{"formula": "rhombohedral NaPa3P4 (sodium protactinium phosphide)", "sg": "R-3m", "xc": "r²SCAN", "E_f [eV atom⁻¹]": -1.2}
{"formula": "orthorhombic BaCdSiSe4", "sg": "Ama2", "xc": "HSE", "computed E_gap [eV]": 3.0}
{"formula": "monoclinic Cs3Sc7Zr3S15 (cesium scandium zirconium sulfide)", "sg": "Cm", "xc": "r²SCAN", "bulk modulus K [GPa]": 46}
{"formula": "orthorhombic NGO", "case": "(112) facet", "xc": "r²SCAN", "remark": "4f levels left out", "E_vac − E_VBM [eV]": 6.5}
{"formula": "orthorhombic Ni3Si2 (nickel silicide)", "sg": "Cmcm", "case": "(100) facet", "xc": "RPBE", "ΔE_H (RPBE) [eV]": -0.50, "RPBE-calculated adsorption energy E_ads for OH [eV]": -0.10, "difference in adsorption energy (H minus OH) calculated with the RPBE functional [eV]": -0.41}
{"formula": "tetragonal Sc2Hf2ZrSi3 (scandium hafnium zirconium silicide)", "sg": "P4/mbm", "xc": "r²SCAN", "E_f [eV atom⁻¹]": -0.7}
{"formula": "monoclinic Na2Ta5N8 (sodium tantalum nitride)", "sg": "P2/m", "case": "(102) facet", "xc": "r²SCAN", "electron work function [eV]": 2.6}
{"formula": "tetragonal Pt2CuIn intermetallic", "sg": "P4/mmm", "xc": "r²SCAN", "bulk modulus K [GPa]": 190}
{"formula": "cubic thallium astatide", "sg": "Fm-3m", "xc": "HSE", "mean atomic volume [Å³ per atom]": 47}
{"formula": "monoclinic HfTi2O6 (hafnium titanium oxide)", "sg": "C2/c", "xc": "HSE", "mean atomic volume [Å³ per atom]": 12}
{"formula": "Ca2Cu2Sn3", "sg": "Cmcm", "xc": "r2SCAN+rVV10", "equilibrium crystal shape (ECS) elongation": 1.04, "degree of flatness of the equilibrium particle shape": 1.01, "largest {hkl} Wulff area fraction [%]": 38, "mean specific surface energy of the Wulff polyhedron [J m-2]": 0.87, "E_form (5 nm NP) [eV atom⁻¹]": -0.278, "particle sphericity from the Wulff construction": 0.95}
{"formula": "MgIn9", "sg": "P2/m", "xc": "r2SCAN+rVV10", "mean atomic volume [Å³ per atom]": 25}
{"formula": "rhombohedral BaEuO2 (barium europium oxide)", "sg": "R-3m", "case": "(0001) facet", "xc": "r²SCAN", "electron work function [eV]": 2.6}
{"formula": "monoclinic Ba2CBi", "sg": "Cc", "xc": "r2SCAN+rVV10", "mean atomic volume [Å³ per atom]": 34}
{"formula": "Na2CdTiSe4", "sg": "Pc", "case": "(230) surface", "xc": "r2SCAN+rVV10", "surface formation energy [J m-2]": 0.4}
{"formula": "Ag3Al2V3O12", "sg": "Ia-3d", "xc": "r2SCAN+rVV10", "E_f [eV atom⁻¹]": -2.2}
{"formula": "CsAlAs2Se5", "sg": "P1", "case": "Ge on As's site", "xc": "r2SCAN, against HSE06's band edges", "acceptor ionization energy ΔE_A from the valence band edge [eV]": 1.31, "depth of the defect's deepest level from the nearer band edge [eV]": 1.23}
{"formula": "orthorhombic GaGe2P", "sg": "Pmm2", "xc": "HSE", "E_f [eV atom⁻¹]": -0.1}
{"formula": "B-Nb2O5", "sg": "C2/c", "xc": "HSE", "computed minimum direct energy gap [eV]": 4.25, "experimental value": "Nb2O5 (orthorhombic, Pbam): band gap 3.5 eV"}
{"formula": "Ca2Mg(CN2)3", "sg": "R-3c", "xc": "HSE", "computed E_gap [eV]": 5.0}
{"formula": "triclinic TlLa16Ir15O48 (thallium lanthanum iridium oxide)", "sg": "P-1", "case": "(110) facet", "xc": "r²SCAN", "remark": "may be polar", "surface formation energy [J m-2]": 1.3}
{"formula": "KNb13O33", "sg": "Pmmm", "xc": "GGA-PBEsol", "theoretical density [g/cm³]": 4.17, "decomposition energy ΔE_d (compound minus competing phases) [meV atom⁻¹]": 21}
{"formula": "tetragonal Ni8Zn3GeSi12", "sg": "I-4m2", "xc": "r²SCAN", "equilibrium crystal shape (ECS) elongation": 1.01, "degree of flatness of the equilibrium particle shape": 1, "largest {hkl} Wulff area fraction [%]": 58, "mean specific surface energy of the Wulff polyhedron [J m-2]": 1.43, "E_form (5 nm NP) [eV atom⁻¹]": -0.186, "particle sphericity from the Wulff construction": 0.93}
{"formula": "tetragonal LiBiS2 (lithium bismuth sulfide)", "sg": "I41/amd", "xc": "r2SCAN+rVV10", "magnetization M [μB/atom]": 0.0}